CdPt5P (P4/mmm) was studied in HSE12, where its lowest Γ-point phonon frequency excluding acoustic modes (imaginary reported as negative) equals 58.14 cm⁻¹.

Within r²SCAN, CaP (P-6m2) is found to have a lowest Γ-point phonon frequency excluding acoustic modes (imaginary reported as negative) of 175.9 cm⁻¹, a mean phonon thermal conductivity κph at a temperature of 300 K of 7.797 W/(m·K), a basal-plane (⊥ c) lattice thermal conductivity at T = 300 K of 8.462 W/(m·K), a c-axis lattice thermal conductivity at 300 K of 6.469 W/(m·K) and an isotropic average of the lattice thermal conductivity tensor at 300 K in the absence of isotopic disorder of 7.934 W/(m·K).

Within MACE-MPA-0 (machine-learned potential), AgLaPt (P4/nmm) is found to have a lowest Γ-point phonon frequency excluding acoustic modes (imaginary reported as negative) of 60.28 cm⁻¹.

ordered ScTe0.5Se0.5 (P63/mmc) was studied in GGA-PBEsol, where its lowest Γ-point phonon frequency excluding acoustic modes (imaginary reported as negative) equals 81.50 cm⁻¹, its phonon-limited in-plane resistivity ρab at 300 K equals 29.41 micro-ohm cm, its e-ph resistivity at 300 K (I ∥ c) equals 59.50 micro-ohm cm, its electron-phonon coupling strength λ equals 0.163 and its electron mean free path λ (300 K) equals 11.77 nm.

Sr2CoAuN (P4/mmm) was studied in GGA-PBEsol, where its lowest Γ-point phonon frequency excluding acoustic modes (imaginary reported as negative) equals 43.51 cm⁻¹.

Na2N2C2SO (Pm) was studied in rVV10, where its lowest Γ-point phonon frequency excluding acoustic modes (imaginary reported as negative) equals 48.71 cm⁻¹.

Y3Rh2In (P4/mmm) was studied in GGA-PBEsol, where its lowest Γ-point phonon frequency excluding acoustic modes (imaginary reported as negative) equals 61.32 cm⁻¹, its phonon-limited in-plane resistivity ρab at 300 K equals 17.56 micro-ohm cm, its e-ph resistivity at 300 K (I ∥ c) equals 34.85 micro-ohm cm, its electron-phonon coupling strength λ equals 0.253 and its electron mean free path λ (300 K) equals 9.195 nm.

Within HISS, Tl2H2I3Br (Fmm2) is found to have a lowest Γ-point phonon frequency excluding acoustic modes (imaginary reported as negative) of -44.15 cm⁻¹.

Within GGA-PBEsol, CsVI6 (C2/m) is found to have a lowest Γ-point phonon frequency excluding acoustic modes (imaginary reported as negative) of 23.35 cm⁻¹.

CdPbTeO6 (P312) was studied in GGA-PBEsol, where its lowest Γ-point phonon frequency excluding acoustic modes (imaginary reported as negative) equals 66.84 cm⁻¹.

Within GGA-PBEsol, CuGaI4 (I-4) (at 0.5 GPa) is found to have a lowest Γ-point phonon frequency excluding acoustic modes (imaginary reported as negative) of 40.96 cm⁻¹.

CsCl-type iron monosilicide (+1% biaxial strain in the (110) plane) was studied in r²SCAN, where its lowest Γ-point phonon frequency excluding acoustic modes (imaginary reported as negative) equals 306.6 cm⁻¹.

Within r²SCAN, ordered LiIn0.5Al0.5Se2 (I-4) is found to have a lowest Γ-point phonon frequency excluding acoustic modes (imaginary reported as negative) of 72.14 cm⁻¹, a mean phonon thermal conductivity κph at a temperature of 300 K of 7.165 W/(m·K), a basal-plane (⊥ c) lattice thermal conductivity at T = 300 K of 6.336 W/(m·K), a c-axis lattice thermal conductivity at 300 K of 8.822 W/(m·K) and an isotropic average of the lattice thermal conductivity tensor at 300 K in the absence of isotopic disorder of 7.358 W/(m·K).

Within MEAM (force field), CoMn (R-3m) is found to have a lowest Γ-point phonon frequency excluding acoustic modes (imaginary reported as negative) of 77.21 cm⁻¹.

Within HSEsol, Cd3In (Pm-3m) is found to have a lowest Γ-point phonon frequency excluding acoustic modes (imaginary reported as negative) of 64.73 cm⁻¹.

Within r²SCAN, ordered Hg0.4Cd0.6S (R3m) is found to have a lowest Γ-point phonon frequency excluding acoustic modes (imaginary reported as negative) of 19.81 cm⁻¹.